Calculated properties

Task: estimate the PBEsol on HSE06 geometries result for the B$_\text{Si}$–Hf$_\text{Si}$ center in beta-silicon nitride (charge 0, spin 1/2, about Cs symmetry, nucleus: N with 1 B at 1.56 Å and 2 Si at 1.73 to 1.74 Å, 2.5 Å from the atom with the most spin, mean of 2 alike).
Answer: ¹⁴N isotropic hyperfine coupling constant 3.13 MHz, dipolar hyperfine coupling T of ¹⁴N (A∥ = A$_{iso}$ + 2T) 3.37 MHz, ¹⁴N NQCC -2.09 MHz and local spin population from Voronoi analysis 0.063 electrons

Task: estimate the PBEsol on HSE06 geometries result for the Ga$_\text{Al}$–V$_\text{N}$ center in w-aluminum nitride (charge -2, spin 1/2, about Cs symmetry, nucleus: N with 4 Al at 1.88 to 2.01 Å, 2.01 Å from the atom with the most spin, mean of 2 alike).
Answer: ¹⁴N isotropic hyperfine coupling constant 17.3 MHz, dipolar hyperfine coupling T of ¹⁴N (A∥ = A$_{iso}$ + 2T) 1.30 MHz, ¹⁴N NQCC 0.50 MHz and local spin population from Voronoi analysis 0.034 electrons

Q: What does DD-PBE0 on HSE06 geometries give for the O$_\text{N}$–O$_\text{N}$ center in h-boron nitride (at the measured lattice, charge +1, spin 1/2, about Cs symmetry, nucleus: N with 3 B at 1.44 Å, 3.11 Å from the atom with the most spin)?
A: The ¹⁴N isotropic hyperfine coupling constant is 9.44 MHz, the dipolar hyperfine coupling T of ¹⁴N (A∥ = A$_{iso}$ + 2T) is 1.95 MHz, the ¹⁴N NQCC is -0.17 MHz and the local spin population from Voronoi analysis is 0.046 electrons.

Task: estimate the HSE06 hybrid DFT result for the Mg$_\text{Ga}$–Zn$_\text{Ga}$ center in wurtzite gallium nitride (charge 0, spin 1, about Cs symmetry, nucleus: N with 3 Ga at 1.92 to 1.94 Å and 1 Zn at 2.01 Å, 3.22 Å from the atom with the most spin, mean of 2 alike) (remark: probably depends on the cell's size).
Answer: ¹⁴N isotropic hyperfine coupling constant 3.48 MHz, dipolar hyperfine coupling T of ¹⁴N (A∥ = A$_{iso}$ + 2T) 3.28 MHz, local spin population from Voronoi analysis 0.149 electrons, atomic s spin population ρ$_s$ (PAW sphere) 0.005 electrons and PAW-sphere p spin population of the atom 0.107 electrons